- isolated slab with 6 metal-atom layers built from bulk P21/c Hf<sub>0.5</sub>Zr<sub>0.5</sub>O<sub>2</sub> in the (111) orientation, Hf and Zr in alternate planes, bare, doped with 1 Ti for Hf per 49 Å² cell, dopants in the outermost cation layer: r²SCAN+rVV10 (remark: not checked against measurements) ECN_av(Ti) 3.8, average length of the bonds formed by titanium 1.859 Å, mean net atomic charge of Ti from Bader analysis 2.25 e, average change in bond vectors far from the dopants 0.01 Å